{"formula": "HfMoSi4C6", "sg": "Pmm2", "xc": "r²SCAN", "crystal density [g/cm3]": 5.470, "⟨dNN⟩ [Å]": 1.931, "cell parameter a [Å]": 3.158, "b-axis lattice constant [Å]": 3.178, "c-axis length [Å]": 13.88, "Hf-site bond length averaged over the 4 nearest neighbours [Å]": 2.143}
{"formula": "Lu2N", "sg": "R-3m, #166", "xc": "r²SCAN", "crystal density [g/cm3]": 10.89, "⟨dNN⟩ [Å]": 2.347, "cell parameter a [Å]": 3.379, "c-axis length [Å]": 16.84, "Lu-site bond length averaged over the 3 nearest neighbours [Å]": 2.347}
{"formula": "ordered AuPSe1.5S0.5", "sg": "P1, #1", "xc": "r2SCAN+D3(BJ)", "crystal density [g/cm3]": 6.506, "⟨dNN⟩ [Å]": 2.195, "cell parameter a [Å]": 5.673, "b-axis lattice constant [Å]": 5.674, "c-axis length [Å]": 6.265, "average nearest-neighbor distance for sulfur atoms [Å]": 2.117}
{"formula": "gallium niobate (GaNbO4)", "sg": "F-43m, #216", "case": "+0.75% [110] uniaxial strain", "xc": "r²SCAN", "crystal density [g/cm3]": 2.509, "⟨dNN⟩ [Å]": 1.820, "distance from niobium to the closest atom in its first coordination shell [Å]": 1.833, "longest Nb bond length in the first coordination shell [Å]": 1.836, "mean transverse normal strain [%]": -0.306}